First-principles data

PBEsol at r2SCAN's lattice predicts that Be on Al's site in α-Al2O3 (R-3c) (charge +1, C1 but nearly C3 symmetry, local vibrational mode: the 2nd highest of 2) (remark: its lab check passed, but had no case like this; may lie within the host's longitudinal optical band) has a harmonic wavenumber of 892 1/cm.
transition-state theory on r2SCAN+rVV10 predicts that a single F adatom supported on a WSe2 monolayer sheet (remark: this method missed its lab check on barriers; may depend on the cell and k-mesh) has a jump rate per path along the easiest diffusion direction at 25 °C of 5.7e+08 s⁻¹, a jump rate per path along the easiest diffusion direction at 100 °C of 3.5e+09 s⁻¹, a jump rate per path along the easiest diffusion direction at 250 °C of 2.7e+10 s⁻¹ and a jump rate per path along the easiest diffusion direction at 400 °C of 8.6e+10 s⁻¹.
r2SCAN+rVV10 predicts that the reaction Si-N + NH3 → Si-NH2 + H-N of one molecule with one Si-N bond in non-crystalline SiOCN with 11 atom % H (represented by Si40O40N18C10H14) (at one 1.75 Å bond picked for a low transition state and for a low product, with the attacked Si bonded to 2 O and 2 N, and the leaving N to 3 Si at angles of 125° and 126° to the bond, in the product) (remark: the glass is a bond-switching model) has an attacked-Si Bader charge of 3.19 e, a q_Bader(leaving N) of -2.01 e, a Bader effective charge of the N atom originating from the molecule of -1.69 e and a Bader charge q(H) of the transferred atom of 0.47 e.
r2SCAN predicts that AlAs (F-43m) (in shear on (111) along [11-2], other stresses relaxed) has a relative volume change at 21% shear strain of -1.5 %, a relative volume change at 24.5% shear strain of -2.1 %, a relative volume change at 28% shear strain of -2.7 %, a relative volume change at 31.5% shear strain of -3.5 %, a relative volume change at 35% shear strain of -4.4 % and a relative volume change at 38.5% shear strain of -5.4 %.